Computed values

We ran ωB97M-V/SMD//B3LYP-D4 with no outer waters on aqueous [Fe(C5H7O2)2(H2O)2]⁺ (octahedral, sextet, ligand bound by 4 carbonyl O; ligand, in any protonation state: acetylacetonate) and found that its HOMO level is -9.207 eV, its lowest virtual orbital energy εL (possibly a diffuse state) is -1.448 eV, its ΔG_solv (implicit solvent) is -231.7 kJ mol⁻¹ and its electric dipole moment with respect to the center of mass is 6.35 D. When an In atom (bonded to 6 O at 2.11 to 2.37 Å) in amorphous In-Ga oxide (In:Ga = 1:2) (defect-free, quenched sample 7) is calculated with HSE06 on r2SCAN geometries (remark: such values missed their lab check, which had only other elements; a learned potential made the glass), the ¹¹⁵In C_Q is 263 MHz. We ran r2SCAN-D4/SMD//B3LYP-D4 on the aqueous H₂O₂ etch step on an oxidized Nb nitride surface (cluster NbO(OH)₂-NHNbO(OH)₂, Nb-N bond broken, O-O bond kept) (3 additional explicit waters, etchant concentration 1 mol/L, via initial coordination of the entering group to the metal) (remark: this method missed its lab check; the change with temperature is unreliable; the metal has fewer neighbors than in many solids, so may react far more easily than its film; the metal may hold too few waters; ωB97M-V's barriers on metals are below measured ones; forms with a further bridge, which can be much lower, were left out) and found that its lg(k/s⁻¹) per bond from Eyring theory at 80 °C and c(etchant) = 1 mol/L is 12.1. When a Zn atom (bonded to 3 O; to 4 O without the defect; 1.65 Å from the defect) at an O vacancy holding one H (charge -1; as H on metal; the missing O was bonded to 4 Zn; nearest metals Zn at 1.6 Å, Zn at 1.7 Å, Zn at 1.7 Å, Zn at 2.2 Å and Zn at 3.5 Å) in amorphous oxide of Ga and Zn in the atomic ratio 1:5 is calculated with HSE06 on r2SCAN geometries (remark: such values missed their lab check; a learned potential made the glass; metals trap two of the electrons, and in HSE06 such forms are almost never as stable as charge +1), the nuclear quadrupole coupling constant C_Q of ⁶⁷Zn is -12.4 MHz. We ran rev-vdW-DF2//r2SCAN+rVV10 on the ligand transfer F* + AlCl3 → Cl* + AlFCl2, which hands Cl to a top Ga atom (originally bonded to 5 F) on five-coordinate site of GaF₃(011̄2) (periodic surface cell, 2.01 nm² in area) (remark: not checked against measurements; the ligand ends on another atom) and found that its reaction energy from the separated reactants to the separated products is -0.48 eV. When the 9 O atoms (those within 4 Å of the defect) at interstitial H (charge -1; as H on metal; nearest metals Zn at 1.6 Å, Zn at 1.8 Å, Ga at 3.2 Å, Ga at 3.4 Å and Zn at 3.5 Å) in amorphous Ga-Zn oxide (Ga:Zn = 1:2) is calculated with r²SCAN (remark: not checked against measurements; a learned potential made the glass; usually not the lowest form at this charge; includes a lasting rearrangement of the glass; without the cell's charged background, about 0.2 eV higher per unit of positive charge), the mean initial-state O 1s core-level shift (CLS) in binding energy vs. the same atoms without the defect is -0.32 eV. When the reaction Ru(PhEt)(chd)* → Ru(chd)* + PhEt* on Ru(10-15) precovered with 5.9 O per nm² (1.69 nm² cell, PhEt: ethylbenzene, chd: 1,3-cyclohexadiene) is calculated with RPBE//rev-vdW-DF2 (remark: the layer rearranges into a higher form than its reference, and a lower one may exist; the search may have missed a lower arrangement of the layer; the clean surface's value is doubtful; the top lies below the separated reactants or products), the ΔEa,app (covered − clean), with gas-phase reference states is 2.25 eV. When the recoil ejection of AlF from the surface of fluorinated α-Al2O3(0001), with 15.3 bridging F per nm², then modified (O replaced by 2 F: 0.7 per nm²) (kick along the outward normal to the group AlF as a whole with ligands that it shared with its neighbours, which has 2 Al-O, 3 Al-F and 1 F-Al bonds to the surface and whose Al lies 3.50 Å below the highest atom, 1.37 nm² cell at 0 K, one trajectory after a recoil of 13.75 eV, the departing fragment being the kicked atoms with any ligands that hung on them, less any that have broken away) is calculated with r2SCAN molecular dynamics (remark: may be off, as the trajectory didn't conserve energy well), the kinetic energy of the departing fragment along the surface normal at t = 7.26 fs is 11.01 eV, the kinetic energy of the departing fragment along the surface normal at t = 15.51 fs is 7.12 eV, the kinetic energy of the departing fragment along the surface normal at t = 25.51 fs is 5.00 eV, the kinetic energy of the departing fragment along the surface normal at t = 38.58 fs is 3.29 eV, the kinetic energy of the departing fragment along the surface normal at t = 52.34 fs is 2.32 eV and the kinetic energy of the departing fragment along the surface normal at t = 67.35 fs is 3.14 eV. We ran transition-state theory on r2SCAN+rVV10 with PBEsol's prefactor on a single manganese adatom at a close-packed step of V(110) (remark: this method missed its lab check on barriers; the program warned about an electronic state; functionals disagree on its spin; only a scale, as the barrier is under 3 kT) and found that its rate constant k(250 °C) per path for terrace hops is 1.1e+11 s⁻¹ and its rate constant k(400 °C) per path for terrace hops is 2.2e+11 s⁻¹. We ran binary-encounter-Bethe (BEB) theory on G0W0 levels//ωB97X-D3(BJ) on gaseous GaHCl (name: chlorohydridogallium) (remark: this method missed its lab check) and found that its maximum total electron-impact ionization cross section is 7.24 Å². We ran harmonic transition-state theory on r2SCAN+rVV10//rev-vdW-DF2 on the reaction Hf(NH3)CpCl3* → Hf(NH2)CpCl3* + H* on Hf/N-terminated HfN(100) (remark: the same calculation in rev-vdW-DF2 missed its lab check on barriers; an adsorbate's ring lies on the surface, and has nearly left its metal; the barrier may be far too high, as the path may not begin at the reactant's lowest pose) and found that its log10 of the rate constant of the forward reaction in s⁻¹ at 200 °C is -8.9, its log10 of the rate constant of the forward reaction in s⁻¹ at 300 °C is -5.2 and its log10 of the rate constant of the forward reaction in s⁻¹ at 400 °C is -2.6. We ran r2SCAN+rVV10 on polar Pca2₁ Hf₀.₂₅Zr₀.₇₅O₂ containing Y on 6.25% of cation sites together with compensating O-site vacancies on 1.56% of O sites (unstressed, disorder represented by a single Zr₂₃Hf₇Y₂O₆₃ quasirandom cell) (remark: not checked against measurements) and found that its bulk modulus (Voigt–Reuss–Hill average) is 210 GPa and its VRH shear modulus is 103 GPa. We ran LAK on r2SCAN geometries on an O atom (bonded to 2 In and 2 Zn; 3.47 Å from the defect) at an O vacancy with one H 2.1 Å away (charge -1; as H on metal; the missing O was bonded to 3 In; the metals nearest to the vacant site are In at 1.8 Å, In at 2.1 Å, In at 2.5 Å, In at 3.7 Å and In at 3.7 Å) in a-In–Ga–Zn–O with cation ratio In:Ga:Zn = 3:1:2 (remark: such values missed their lab check; a learned potential made the glass; the structure isn't a minimum in HSE06; it may ionize in a larger cell; metals trap two of the electrons, and in HSE06 such forms are almost never as stable as charge +1) and found that its ¹⁷O NMR quadrupolar coupling parameter C_Q is -1.51 MHz. We ran optB88-vdW//rev-vdW-DF2 on Co(tmeda)Cl2 adsorbed on Co/Si-terminated CoSi2(110) (tmeda: tetramethylethylenediamine) (remark: the same calculation in rev-vdW-DF2 missed its lab check; some starts fell apart, so it may be short-lived) and found that its ΔE_ads (negative for stable adsorption) is -2.43 eV and its reaction energy of formation from solid cobalt and the gases CH₄, NH₃, HCl and H₂ is 2.39 eV. We ran r2SCAN molecular dynamics on the Si PKA in O2 Si1 (α-quartz form, 0 K, 180-atom system, knock-on in the [-0.06 -0.94 1 0.29] direction of an atom with 4 bonded O neighbours, aimed 48° away from one, initial line of flight missing the O site 1.1 Å ahead by 1.2 Å) and found that its maximum excursion d_max of the primary knock-on atom (PKA) following a recoil of 35.7 eV is 5.29 Å. When the third transition state in the aqueous oxidation of the Ge-Si bond of Ge(SiH3)(OH)2-SiH3 (a cluster model of SiGe) by H2O2 with NH3 (3 further explicit waters, etchant at 1 mol/L, its parts already together, multistep oxidation; at this point: Ge-O forms, O-O breaks and H transfer) is calculated with B3LYP-D4/C-PCM, the Ge–Si_LG distance (LG: leaving group) is 3.034 Å, the absolute value of the imaginary frequency is 63 cm-1, the forming Ge–O bond distance is 2.697 Å and the angle of the bond being formed to the leaving-group bond is 34 °. We ran RPBE//rev-vdW-DF2 on atomic H adsorbed on Co/Si-terminated CoSi(100) precovered with 1.3 iPr-amd per nm² (1.56 nm² cell, iPr-amd: N,N'-diisopropylacetamidinate) (remark: the same calculation in rev-vdW-DF2 missed its lab check on clean surfaces) and found that its ΔE_form, H₂(g) reference is -0.08 eV. We ran ωB97X-D3(BJ) on the reactant complex of the gas-phase oxidative addition RhCl3 + H2O → RhH(OH)Cl3 (singlet) and found that its total Hirshfeld charge of the reactant 1 fragment is -0.16 e. When the aqueous cleavage of the Ge-Ge bond of Ge(GeH3)(OH)2-GeH3 (a cluster model of germanium) by OH⁻ (6 further explicit waters, etchant at 1 mol/L, associative path) is calculated with r2SCAN-D4/SMD//B3LYP-D4 (remark: this method missed its lab check), the free energy of the pre-reaction complex with respect to the isolated reactants at 25 °C is -6.4 kJ mol⁻¹, the Gibbs free energy of the first transition state (Ge-O bond formation and H transfer) relative to the separated reactants at 25 °C is 29.3 kJ mol⁻¹, the free energy of intermediate 1 (adduct) at 25 °C with respect to the separated reactants is 16.4 kJ mol⁻¹, the Gibbs free energy ΔG at 25 °C of the second transition state, in which the Ge–Ge bond breaks, referenced to infinitely separated reactants is 53.7 kJ mol⁻¹, the free energy of intermediate 2, with the bond cleaved and a new group on the centre, relative to the isolated reactants at 25 °C is 44.1 kJ mol⁻¹ and the free energy of the H-transfer transition state TS3 relative to the isolated reactants at 25 °C is 50.6 kJ mol⁻¹. When Pd migration by the interstitial mechanism in Ti2AlN (P63/mmc) is calculated with r²SCAN, the magnetic moment of Pd at the transition state is 0 μB, the relaxation volume at the saddle point is 14.1 Å^3, the minimum Pd-Al distance at the transition state is 2.23 Å and the minimum Pd-Ti distance at the transition state is 2.54 Å. We ran HSE06 on r2SCAN geometries on a Zn atom (bonded to 4 O at 1.95 to 2.04 Å) in amorphous In-Zn oxide (In:Zn = 1:3) (defect-free, quenched sample 7) (remark: such values missed their lab check; a learned potential made the glass) and found that its nuclear quadrupole coupling constant C_Q of ⁶⁷Zn is 18.0 MHz. When the B–Mg complex (BAl–MgAl) in wurtzite AlN (net charge -1 e) is calculated with r²SCAN, the Bader charge of one N atom 1.0 Å from the defect center is -2.32 e, the N Bader charge averaged over 2 atoms located 2.3 Å from the center of the defect is -2.31 e, the N Bader charge averaged over 2 atoms located 2.6 Å from the center of the defect is -2.38 e, the Al Bader charge averaged over 3 atoms located 2.6 Å from the center of the defect is 2.39 e, the Bader charge of one N atom 3.1 Å from the defect center is -2.32 e and the Bader charge of one Al atom 3.4 Å from the defect center is 2.39 e. When V_Ga + H near the SiO₂/GaN interface (polar faces) (SiO₂/GaN interface 1, gallium-polar (0001) orientation of the GaN, 3.3 Å into the GaN) is calculated with HSE06 (remark: one site in one model; the defect moves or rebonds away from this site; an unsure charge correction; not checked against measurements), the H binding energy, EF at the valence band top of GaN, reference interstitial H 4.8 Å into GaN, positive when bound is 1.26 eV. When the reaction Rh(acac)(CO)2* → Rh(CH3C(O)CHC(CH2)O)(CO)2* + H* on Rh(211) precovered with 11.2 B per nm² (1.78 nm² cell, acac: acetylacetonate) is calculated with harmonic transition-state theory on r2SCAN+rVV10//rev-vdW-DF2 (remark: the same calculation in rev-vdW-DF2 missed its lab check on clean surfaces' barriers; the surface itself rearranges; the slab's lower magnetic state isn't used; may be too fast, as any rise to the separated fragments isn't counted), the log10 of the rate constant of the forward reaction in s⁻¹ at 200 °C is 9.0, the log10 of the rate constant of the forward reaction in s⁻¹ at 300 °C is 9.5 and the log10 of the rate constant of the forward reaction in s⁻¹ at 400 °C is 9.9.